First-principles data

formula & case & functional & remark & result \\
\hline
1T-HfS$_2$ monolayer, free-standing, with one top-side S point vacancy and one Zr atom & adatom arriving from the upper side, at its relaxed position & r²SCAN+rVV10 & - & Bader charge of Zr 0.91 e; Hirshfeld spin moment of Zr 0.00 μ_B; net spin moment 0.0 μ_B; shortest Zr–S distance d$_{min}$ 2.47 Å; shortest Zr–Hf distance d$_{min}$ 2.98 Å \\
gaseous MoO2Cl(NMe2) & name: chloro(dimethylamido)dioxomolybdenum & binary-encounter-Bethe (BEB) theory on G0W0 levels//ωB97X-D3(BJ) & not checked against measurements & Maxwell-averaged electron ionisation rate coefficient ⟨σv⟩ at T$_e$ = 2 eV 3e-16 m³/s; Maxwell-averaged electron ionisation rate coefficient ⟨σv⟩ at T$_e$ = 3 eV 2.9e-15 m³/s; Maxwell-averaged electron ionisation rate coefficient ⟨σv⟩ at T$_e$ = 5 eV 2.1e-14 m³/s; Maxwell-averaged electron ionisation rate coefficient ⟨σv⟩ at T$_e$ = 10 eV 1.2e-13 m³/s \\